{"formula": "Si(001)/SiO2/Hf0.5Zr0.5O2 stack", "case": "Zr atom (bonded to 6 O at 1.98 to 2.30 Å; 2.4 Å from the defect's centre; 3.2 Å into the amorphous Hf0.5Zr0.5O2 from the SiO2/Hf0.5Zr0.5O2 interface nearest the channel's lower face) at an O vacancy (charge +2; 0.9 Å into the amorphous Hf0.5Zr0.5O2 from the SiO2/Hf0.5Zr0.5O2 interface nearest the channel's lower face) in a stack", "xc": "HSE06", "remark": "one small model of the interface; includes a wider rearrangement of the stack; atoms move off their sites", "IAO atomic charge of zirconium in the electronic ground state [e]": 1.62}